Computed values

ordered Hf0.5Zr0.5O2 (space group P2_1), Sr_Zr defect, ordered alloy, chemical potentials referenced to the elemental phases by r²SCAN with HSE06 band edges (remark: not checked against measurements) -> E_form (EF at midgap) 4.04 eV, stable charge state q at midgap EF -2 e
Al7BN8 (space group Cm), Ru_i defect, ordered alloy, chemical potentials referenced to the elemental phases by r²SCAN with HSE06 band edges (remark: a lower state may be missing; not checked against measurements) -> E_form (EF at midgap) 4.79 eV, stable charge state q at midgap EF 0.00 e